DFT results

With r2SCAN meta-GGA, we obtain for a neutral Sb vacancy in Ta3Sb (space group Pm-3n) (Sb-rich) (remark: ends as Ta on Sb's site beside a vacancy of Ta) a unrelaxed formation energy of 5.29 eV and a change of net moment of 0.0 μB.

With r2SCAN meta-GGA, we obtain for a neutral F vacancy (V(F)) in MnSrSbF (space group P4/nmm) (F-rich conditions) a unrelaxed formation energy of 6.59 eV and a change of net moment of 1 μB.

Calculations on a neutral Pd vacancy (V(Pd)) in Pd6Pt3Sn intermetallic (space group P21/m) (in the palladium-rich limit, 2e position at fractional coordinates 0.36, 0.25, 0.8) with r2SCAN meta-GGA (remark: ends as Sn on Pd's site beside a vacancy of Sn) yield a unrelaxed formation energy of 1.36 eV and a change of net moment of 0.0 μB.

With r2SCAN meta-GGA, we obtain for a neutral La vacancy (V(La)) in La5Ir2 intermetallic (space group C2/c) (Wyckoff position 8f (0.22, 0.06, 0.33), in the La-rich limit) a unrelaxed formation energy of 2.59 eV.